| compound | functional | remark | formation energy (gas-phase references: CH<sub>4</sub>, H<sub>2</sub>O, H<sub>2</sub>) [eV] |
|---|---|---|---|
| cyclo[C(CHC)CCHCHCCH(O)] adsorbed on Ru(10-15) | optB88-vdW//rev-vdW-DF2 | the same calculation in rev-vdW-DF2 missed its lab check | 8.27 |